Simulation summary

Y2ZrAs3 (I4/mmm) was studied in MACE-MPA-0 (machine-learned potential), where its shear modulus (Hill average) equals 59.13 GPa, its Young's modulus (Hill average) equals 145.0 GPa, its elastic constant C11 equals 157.6 GPa, its elastic constant C12 equals 74.91 GPa, its elastic constant C13 equals 28.49 GPa and its elastic constant C33 equals 213.8 GPa.
Within PET-OMAD-S+D3(BJ) (machine-learned potential), Hf2SnSSe5 (P3m1, No. 156) is found to have a shear modulus (Hill average) of 28.20 GPa, a Young's modulus (Hill average) of 69.78 GPa, an elastic constant C11 of 118.5 GPa, an elastic constant C12 of 28.49 GPa, an elastic constant C13 of 18.14 GPa and an elastic constant C33 of 58.22 GPa.